First-principles data

[PET-OMAD-S+D3(BJ) (machine-learned potential)] Ba2Cu2Cd2S5 (C2/m, #12): shear modulus (Hill average) = 24.04 GPa, Young's modulus (Hill average) = 61.29 GPa, Poisson's ratio (Hill average) = 0.275, longitudinal speed of sound in a polycrystal = 3.711 km/s, transverse speed of sound in a polycrystal = 2.068 km/s, elastic Debye temperature = 248.0 K
[PET-OMAD-S (machine-learned potential)] Pt2AgAu5 (I4/mmm): shear modulus (Hill average) = 32.60 GPa, Young's modulus (Hill average) = 92.22 GPa, highest zone-centre vibration of the computed cell = 175.9 cm⁻¹, energy of mixing from PtAg3 and PtAu3 in the Pm-3m structure = -13.60 meV/atom, Poisson's ratio (Hill average) = 0.414, longitudinal speed of sound in a polycrystal = 3.434 km/s
[PET-MAD-S 1.6 (machine-learned potential)] TaMoRuPt (Pmmm, #47): shear modulus (Hill average) = 122.8 GPa, Young's modulus (Hill average) = 316.9 GPa, Poisson's ratio (Hill average) = 0.290, longitudinal speed of sound in a polycrystal = 5.175 km/s, transverse speed of sound in a polycrystal = 2.813 km/s, elastic Debye temperature = 376.1 K
[PET-MAD-S 1.6 (machine-learned potential)] WVGeSi3 (Amm2, #38): shear modulus (Hill average) = 152.1 GPa, Young's modulus (Hill average) = 357.3 GPa, Poisson's ratio (Hill average) = 0.175, longitudinal speed of sound in a polycrystal = 6.893 km/s, transverse speed of sound in a polycrystal = 4.328 km/s, elastic Debye temperature = 598.1 K
[MACE-MPA-0 (machine-learned potential)] MnMoAl (P4/nmm, #129): shear modulus (Hill average) = 73.47 GPa, Young's modulus (Hill average) = 187.2 GPa, elastic constant C11 = 199.1 GPa, elastic constant C12 = 102.1 GPa, elastic constant C13 = 106.2 GPa, elastic constant C33 = 219.3 GPa
[PBEsol+D3(BJ)] Rb2AgAlI6 (Fm-3m, #225): shear modulus (Hill average) = 12.29 GPa, Young's modulus (Hill average) = 32.11 GPa, elastic constant C11 = 50.45 GPa, elastic constant C12 = 16.13 GPa, elastic constant C44 = 9.81 GPa, Poisson's ratio (Hill average) = 0.306
[GGA-PBEsol] ordered Cd0.5Hg0.5O (R-3m, #166): shear modulus (Hill average) = 12.48 GPa, Young's modulus (Hill average) = 35.78 GPa, elastic constant C11 = 98.81 GPa, elastic constant C12 = 56.39 GPa, elastic constant C13 = 82.63 GPa
[PET-OMat-S (machine-learned potential)] Y3PdMg2 (P4/mmm, #123): shear modulus (Hill average) = 20.77 GPa, Young's modulus (Hill average) = 54.71 GPa, elastic constant C11 = 78.46 GPa, elastic constant C12 = 42.14 GPa, elastic constant C13 = 42.11 GPa, elastic constant C33 = 51.84 GPa